DFT results

Compound, Space group, Case, Functional, Density of states within about 0.4 eV of the Fermi level [states/eV per atom]
Hf3ZrRh2, P4/mmm, "neutral Va(Rh), 24-atom supercell", r²SCAN, 0.827